Computed values

At the GFN1-xTB (tight binding) level, SnSi$_{11}$ (C2) (remark: doubtful: the gap is so narrow that the bands may be inverted) shows a CBM effective mass of 0.34 m0.